Simulation summary

According to HSE, Bi$_{6}$O$_{8}$S [C2/m] has a calculated band gap of 1.01 eV.
At the r²SCAN+U level, GaV$_{3}$O$_{9}$ [C2/c] (element: O, face: (1 1 -2)) shows an energy of a vacancy of O in a face of 1.94 eV.
According to r²SCAN+rVV10, TiP2 [Pnma] has a shear modulus of 99 GPa and a Young's modulus of 241 GPa.
At the r²SCAN+rVV10 level, Pr2PbSe4 [#122] (remark: 4f moments left out) shows a net magnetic moment of 0.00 μB per atom.